Simulation summary

chromium monosilicide (CrSi) [P6_3/mmc], spins antiparallel between neighbouring (0001) planes
functional: HSE
largest spin moment on one atom: 2.765 μB